Simulation summary

ordered Ga0.2Al0.8As0.4Sb0.6 (I-4m2) was studied in r2SCAN, where its hole effective mass (harmonic mean over directions) equals 0.200 m0.

RuCo2Ni intermetallic (Cm) was studied in PET-OMat-S (machine-learned potential), where its bulk modulus B0 equals 171 GPa.

SrSb4O6Br2 (I4/mmm) (+1.5% (001) biaxial strain) was studied in vdW-DF3-opt1, where its calculated VBM–CBM gap equals 0.0 eV.

Within r2SCAN, InSbTe2 (C2/m) is found to have an enthalpy of formation of -0.2 eV/atom.

Within HSEsol, KMnBiCl6 (potassium manganese bismuth chloride) (P312) (magnetic ordering: ferromagnetic) is found to have a magnetic moment per atom of 0.6 μB/atom.

AgCu2Sn4 (C2/m) was studied in HSE06, where its enthalpy of formation equals 0.1 eV/atom.

LaNiCuSi2 (lanthanum nickel copper silicide) (P4/nmm) (+1% (001) biaxial strain) was studied in SevenNet-0 (machine-learned potential), where its mean atomic volume equals 17 Å3/atom.

Within TPSSh, SrO2 (Pnma) (+0.8% biaxial strain in the (001) plane) is found to have a power reflection coefficient at 589 nm of 6.556 %, an index of refraction at 589 nm of 1.688, a k at 589 nm of 0.000, an index of refraction at 193 nm of 1.857 and a k at 193 nm of 0.136.

Within PET-OMat-S (machine-learned potential), Ta2NbN3 (tantalum niobium nitride) (P-6) is found to have a mean atomic volume of 12 Å3/atom.

Pb3HgSe2Te2 (R-3m) was studied in GFN1-xTB (tight binding), where its elastic constant C44 equals 78.81 GPa, its νH equals 0.302, its longitudinal acoustic velocity (polycrystalline average) equals 3.840 km/s, its transverse elastic wave velocity in the polycrystal equals 2.047 km/s and its Debye temperature from elastic constants equals 226.3 K.

Within SOGGA, Cu2CoGeSe4 (I-42m) (remark: not the ground state) is found to have a mean atomic volume of 20 Å3/atom.

Fe7InCN (P4/nmm) was studied in MACE-MPA-0 (machine-learned potential), where its G_VRH equals 89.57 GPa, its VRH-averaged elastic modulus E equals 233.0 GPa, its maximum phonon frequency at Γ (simulation cell) equals 592.1 1/cm, its relative energy vs. F-43m ordering equals -11.59 meV per atom, its νH equals 0.301 and its longitudinal acoustic velocity (polycrystalline average) equals 6.319 km/s.

Within HSE06, Na4K2I5Cl (C2/m) is found to have an effective mass of electrons of 0.32 m0.

Within r2SCAN, Ni4In3Sn2Sb (nickel indium tin antimonide) (P3m1) (-3.6% (0001) biaxial strain) is found to have a strain perpendicular to the (0001) plane of 4.182 %.

Within evGW0@r2SCAN, PbGe3Te4 (Pm) (remark: doubtful: the cells may differ in a second way, such as a distortion that only some of them made, so their differences needn't come from the stated change) is found to have a calculated VBM–CBM gap of 0.6 eV.

Hf8Cr intermetallic (I4/mmm) was studied in PET-OMat-S (machine-learned potential), where its enthalpy of formation equals 0.2 eV/atom.